DFT results

1. hydroxylated α-Al2O3(0001), with 15.3 bridging OH per nm², F atom (in F3Sn; bonded to Sn; accepting an H bond from O; one of 3 alike) of reacted SnF4 (split into F3HOSn (with OH from the slab, on O) and F (on Al)), coverage 0.73 per nm²: r2SCAN+rVV10 (remark: other products may be lower) F–Sn bond length 1.92 Å, length of the hydrogen bond accepted from oxygen, measured between H and the acceptor 2.09 Å, z − z(top heavy atom of the adsorbate-free surface) 2.6 Å
2. α-cristobalite SiO2(101) with 4.9 single silanols per nm², F atom (bonded to Sn; one of 2 alike) of intact adsorbed SnF4, coverage 0.61 per nm²: r2SCAN+rVV10 F–Sn bond length 1.91 Å, z − z(top heavy atom of the adsorbate-free surface) 2.7 Å